An ordered alloy with La on 1 of 16 Cu sites in Cu (Fm-3m) (neutral Cu15La cell with Im-3m symmetry, [110] tension, lateral contraction and shears free to relax) was studied in r2SCAN meta-GGA, where its ε_trans along [001] at ε_axial = +1% equals -1.0 %, its ε_trans along [001] at ε_axial = +2.5% equals -2.6 %, its ε_trans along [001] at ε_axial = +3.8% equals -3.9 %, its ε_trans along [001] at ε_axial = +4.4% equals -4.6 %, its ε_trans along [001] at ε_axial = +5% equals -5.3 % and its ε_trans along [001] at ε_axial = +5.6% equals -6.0 %.
Within HSE06 hybrid DFT, a P-for-O substitution in wurtzite OZn (P63mc) (overall spin moment 1 μB when the defect charge is +2, 0 μB when it is +1) (remark: one charge is never the lowest (negative U)) is found to have a (2+/1+) level relative to the valence band maximum of 1.13 eV and a (2+/1+) level's depth below the conduction band minimum of 1.41 eV.
The reaction O-Al(iBu)2* → O-AlH(iBu)* + Me2C=CH2 (β-hydride elimination; following O-H* + Al(iBu)3 → O-Al(iBu)2* + isobutane; the grafted Al is bonded to one O and one OH of the surface) on α-cristobalite SiO2(101) slab with 4.9 single Si–OH groups per square nanometer of surface (simulation box cross-sectional area: 1.63 nm2) was studied in r2SCAN+rVV10 (remark: charges from the smooth valence density), where its net charge on the reacting Al atom from Bader analysis of the transition state equals 2.32 e and its net charge on the reacting H atom from Bader analysis of the transition state equals -0.53 e.
Within r2SCAN meta-GGA, an O atom (bonded to 3 Ga; 2.43 Å from the defect) at an O vacancy holding two H (charge 0; as two H on metals; the missing O was bonded to 2 Ga and 2 Zn; nearest metals Zn at 1.7 Å, Ga at 2.0 Å, Ga at 2.2 Å, Zn at 2.4 Å and Zn at 3.5 Å) in amorphous Ga-Zn-O with Ga:Zn = 2:1 (remark: such values missed their lab check; a learned potential made the glass) is found to have an electric quadrupole coupling constant C_Q of the O-17 nucleus of 5.65 MHz and a η_Q of 0.25.
An O atom (bonded to 3 In and 1 Ga; 3.69 Å from the defect) at interstitial H (charge +1; as a hydroxyl; nearest metals Zn at 2.2 Å, In at 2.4 Å, In at 2.6 Å, Ga at 2.6 Å and In at 2.9 Å) in amorphous In-Ga-Zn oxide (In:Ga:Zn = 3:1:1) was studied in HSE06 on r2SCAN geometries (remark: such values missed their lab check; a learned potential made the glass), where its electric quadrupole coupling constant C_Q of the O-17 nucleus equals 3.36 MHz.
An O atom (bonded to 3 Ga; 2.97 Å from the defect) at an O vacancy holding one H (charge -1; as H on metal; the missing O was bonded to 3 Ga; nearest metals Ga at 1.6 Å, Ga at 1.8 Å, Ga at 2.5 Å, Ga at 3.4 Å and Ga at 3.6 Å) in amorphous In-Ga oxide (In:Ga = 1:5) was studied in LAK on r2SCAN geometries (remark: such values missed their lab check; a learned potential made the glass; metals trap two of the electrons, and in HSE06 such forms are almost never as stable as charge +1), where its electric quadrupole coupling constant C_Q of the O-17 nucleus equals 4.53 MHz.
the reaction Ni(tmeda)Cl2* → Ni(tmeda)Cl* + Cl* on Ni/Si-terminated NiSi(111) precovered with 5.2 Cl per nm² (1.54 nm² cell, tmeda: tetramethylethylenediamine) was studied in rev-vdW-DF2 (remark: the layer rearranges into a higher form than its reference, and a lower one may exist; the search may have missed a lower arrangement of the layer), where its Ni-Cl separation at the saddle point for the dissociating bond equals 2.51 Å, its ν_imag of the transition state (magnitude, slab frozen) equals 25 cm⁻¹, its net QTAIM charge on the adsorbate in the transition state equals -0.45 e and its E_ZPE(TS) − E_ZPE(IS) equals -0.01 eV.
Within LAK on r2SCAN geometries, an O atom (bonded to 2 Ga and 1 Zn; 3.91 Å from the defect) at an O vacancy (charge +2; the missing O was bonded to 3 Zn; nearest metals Zn at 2.1 Å, Zn at 2.7 Å, Zn at 2.7 Å, Ga at 3.2 Å and Zn at 3.3 Å) in amorphous Ga-Zn-O with Ga:Zn = 1:2 (remark: such values missed their lab check; a learned potential made the glass; includes a lasting rearrangement of the glass) is found to have an electric quadrupole coupling constant C_Q of the O-17 nucleus of 4.91 MHz.
A surface Pt atom (bonded to H and 9 Pt; level with the adsorbate-free surface's top heavy atom; one of 2 alike) beside reacted SiHMe3 (split into C3H9Si (on Pt) and H (on Pt)) on bare Pt(111) surface (coverage 0.94 × 10¹⁴ cm⁻²) was studied in PBEsol ΔSCF on r2SCAN+rVV10 geometries (remark: its lab check passed, but had no case like this; other products may be lower), where its Pt 4f7/2 binding energy (referenced to the Fermi level, calibrated to one measured line) equals 70.85 eV and its Pt 4f7/2 core-level shift with respect to the substrate line equals -0.21 eV.
Within transition-state theory on RPBE with r2SCAN+rVV10's prefactor, a single Mo adatom at a square-microfacet (A-type) step on the Re(0001) surface (remark: the same calculation in r2SCAN+rVV10 missed its lab check on barriers) is found to have a terrace diffusion hop rate per path at 25 °C of 63000 s⁻¹, a terrace diffusion hop rate per path at 100 °C of 2.2e+06 s⁻¹, a terrace diffusion hop rate per path at 250 °C of 1.3e+08 s⁻¹ and a terrace diffusion hop rate per path at 400 °C of 1.2e+09 s⁻¹.
Within rev-vdW-DF2, SiCl3 adsorbed on a silicon-terminated NiSi2(111) slab precovered with 5.2 chlorine atoms per nm² (slab area 1.15 × 10⁻¹⁴ cm² per cell) is found to have a nearest-neighbor distance from adsorbate Si to surface Si of 2.40 Å and a maximum Cl–Si bond distance in the adsorbate of 2.08 Å.
Within PBEsol on HSE06 geometries, vanadium (V, which isn't a vacancy) on Si's site in β-Si3N4 (P63/m) (charge -2, spin 3/2, about Cs symmetry, nucleus: Si with 4 N at 1.64 to 1.77 Å, 2.98 Å from the atom with the most spin) is found to have a net spin within the atom's Voronoi cell of 0.008 electrons.
Within r2SCAN+rVV10 on rev-vdW-DF2 geometries, an ordered monolayer of the amine C12H27N (R-NH2 → RNH2*, R = dodecyl) on bare tetragonal W2N(001), of the β-Mo2N type (5.46 molecules per nm², 1 per cell) (remark: this kind of calculation missed its lab check; such changes were mostly too negative) is found to have a work function shift ΔΦ on coating of -2.54 eV.
Within rev-vdW-DF2, HCHO adsorbed on Ru(0001) precovered with 5.9 C2H5 per nm² (1.02 nm² cell) (remark: this method missed its lab check on clean surfaces) is found to have an E_ad (negative = bound) of -0.82 eV and an adsorption energy difference from the bare surface (positive if weaker) of 0.57 eV.
Within LAK on r2SCAN geometries, Pb-substituted ZnO (P63mc, Zn-site dopant fraction 1.39%, dopant density 5.9×10²⁰ cm⁻³) (neutral dopants arranged periodically, fixed undoped r2SCAN cell, without spin-orbit interaction) (remark: not checked against measurements) is found to have a VBM shift upon doping, with host-core alignment of 0.005 eV, an unfolded spectral weight of the valence band maximum of 97 % and a VBM weight on Pb of 0.0 %.
A C atom (bonded to O and 3 C) of intact adsorbed tBuOH on a-HfO2 (6.7 OH/nm²) (coverage 0.84 × 10¹⁴ cm⁻²) was studied in PBEsol ΔSCF on r2SCAN+rVV10 geometries (remark: not checked against measurements; one small patch, and a learned potential made the glass), where its core-level C 1s binding-energy shift (relative to C bonded to O and 3 C in gaseous tBuOH) equals -0.43 eV.